DFT results

Formula	System	Method	Remark	Result
Rh(hfac)(CO)2(ads) → Rh(hfac)(CO)(ads) + CO(ads) on Rh(111) bearing 7.6 H atoms per square nanometre	1.57 nm² cell, hfac: hexafluoroacetylacetonate	harmonic transition-state theory on rev-vdW-DF2	this method missed its lab check on clean surfaces' barriers; the barrier may be too high, as the path starts above the reactants' lowest state; may be too fast, as any rise to the separated fragments isn't counted	log10 of the forward rate constant in s⁻¹ at 200 °C 9.7; log10 of the forward rate constant in s⁻¹ at 300 °C 10.2; log10 of the forward rate constant in s⁻¹ at 400 °C 10.5; log10 of the probability of reaction per impinging gas molecule at 300 °C, provided the layer does not block it 0.0
amorphous oxide of Ga and Zn in the atomic ratio 2:1	Ga atom (bonded to 5 O; to 4 O without the defect; 2.43 Å from the defect) at interstitial H (charge -1; as a hydroxyl; nearest metals Ga at 2.4 Å, Ga at 2.4 Å, Ga at 2.7 Å, Zn at 2.8 Å and Ga at 3.1 Å)	r2SCAN meta-GGA	not checked against measurements; a learned potential made the glass; metals trap two of the electrons; includes a lasting rearrangement of the glass; without the cell's charged background, about 0.2 eV higher per unit of positive charge; with the core hole its sign may differ	initial-state Ga 1s binding energy relative to the average for gallium in the defect-free film 0.42 eV; initial-state Ga 1s core-level binding energy shift relative to the same atom in the defect-free structure 0.16 eV
Mg diffusion along the Σ19 (331)[1-10] symmetric tilt grain boundary in fcc Al	-	r2SCAN meta-GGA	this method missed its lab check	total activation energy for diffusion along [1-10] 1.08 eV; total activation energy for diffusion along [11-6] 1.42 eV
surface-hydroxylated m-ZrO2(-111) (4.5 OH_br/nm²)	Cl atom (bonded to Ta; accepting 2 H bonds from O; one of 3 alike) of intact adsorbed TaCl5, areal coverage of 0.75 per square nanometer	HSE06 ΔSCF on r²SCAN+rVV10 geometries	not checked against measurements; a bond of the surface opens	Cl 2p3/2 core-level shift vs. the mean of the 5 Cl atoms bonded to Ta in gas-phase TaCl5 -2.29 eV